formula; case; method; remark; ΔE‡ (forward) [eV]; activation energy for the reverse reaction, E_a,r [eV]; total-energy change from initial to final state [eV]
host Si-O bond close to the interface of an amorphous HfO2 film on amorphous SiO2; 1.3 Å into the amorphous SiO2 from interface 1, total charge 0, reaction: Si-O + H2O → Si-OH + H-O; RPBE; "one path at one site in one model; not checked against measurements"; 3.64; 1.15; 2.49